Computed values

clean Al-adatom AlN(000-1)-(2×2) surface, reaction GaCl3(g) → GaCl2* + Cl* (dissociative adsorption; GaCl2 goes to the N rest atom and Cl to the Al adatom) at an adatom and the nearest rest atom (bare Al and bare N), 1.00 nm² supercell by HSE06-D3(BJ)//r²SCAN+rVV10 (remark: r2SCAN+rVV10 missed its lab check on barriers; its electronic state is in doubt; other bonds change too) -> reverse barrier 0.42 eV
H-covered Si(110) with one adatom bound to each topmost Si, etch step (*Si)(*SiH)2SiH + H2O(g) + H2O(g) → (*SiH)2SiH(OH) + *SiH + H2O(g) (H2O breaking the Si-Si back bond, with a second H2O as the proton's relay), cell area 1.25 nm² by HSE06-D3(BJ)//r²SCAN+rVV10 with a ωB97M-V cluster correction (remark: r2SCAN+rVV10 missed its lab check on barriers; a higher saddle may lie on the way; a lower path may exist; the saddle covers only a later part of the step; the saddle covers only part of the step) -> reverse barrier (from the adsorbed products) 1.87 eV